Simulation summary

At the r2SCAN on HSE06 geometries level, a H_{i}-O_{i} pair in monoclinic HfO2 (charge 0, spin 1/2, about C1 symmetry, nucleus: Hf with 8 O at 2.09 to 2.38 Å, 2.19 Å from the atom with the most spin) (remark: this charge is never the stable one) shows a Voronoi spin population of the atom of -0.008 electrons. At the DD-PBE0 on HSE06 geometries level, Ga_{Si} in β-N4Si3 (charge 0, spin 1/2, about Cs symmetry, nucleus: Si with 4 N at 1.68 to 1.76 Å, 3.48 Å from the atom with the most spin, mean of 2 alike) shows a Voronoi spin population of the atom of 0.000 electrons. At the DD-PBE0 on HSE06 geometries level, C on Si's site next to a vacancy of Si in diamond cubic Si [Fd-3m] (charge -1, spin 1/2, about Cs symmetry, nucleus: Si with 3 Si at 2.37 to 2.49 Å, 3.66 Å from the atom with the most spin, mean of 2 alike) shows a Voronoi spin population of the atom of 0.027 electrons. At the DD-PBE0 on HSE06 geometries level, a V_{Si}-H_{i} pair in α-quartz O2Si (charge +1, spin 1, about C1 symmetry, nucleus: Si with 4 O at 1.58 to 1.69 Å, 3.9 Å from the atom with the most spin) shows a Voronoi spin population of the atom of 0.000 electrons. At the r2SCAN on HSE06 geometries level, C_{i} in 4H-CSi (4H polytype, charge +1, spin 1/2, about C1 symmetry, nucleus: C with 4 Si at 1.84 to 1.90 Å, 2.79 Å from the atom with the most spin) shows a Voronoi spin population of the atom of 0.042 electrons. At the r2SCAN on HSE06 geometries level, a P_{Ge}-V_{Si} pair in zincblende Si0.5Ge0.5 (an ordered alloy, charge -2, spin 1/2, about Cs symmetry, nucleus: Si with 4 Ge at 2.40 to 2.44 Å, 4.44 Å from the atom with the most spin, mean of 2 alike) shows a Voronoi spin population of the atom of 0.013 electrons.